Calculated properties

Calculations on interstitial Co in α-Al2O3 in R-3c (charge 0, spin 1/2, about C1 symmetry, nucleus: Co with 4 O at 1.91 to 2.24 Å and 1 Al at 2.07 Å, part of the defect and with the most spin) with DD-PBE0 on HSE06 geometries (remark: this charge is never the stable one) yield a net spin on the atom (in its Voronoi cell) of 1.163 electrons.
Calculations on the complex formed by N substituting for O and Ba substituting for Hf in monoclinic hafnia (charge +2, spin 1/2, on the O site with 3 Hf at a mean 2.08 Å, about C1 symmetry, nucleus: Hf with 6 O at 2.00 to 2.22 Å, 3.26 Å from the atom with the most spin) with HSE06 (remark: the isotropic part lacks core polarization) yield an isotropic ¹⁷⁷Hf hyperfine coupling a of 6.32 MHz and an axial ¹⁷⁷Hf hyperfine coupling b (A∥ = a + 2b) of 1.28 MHz.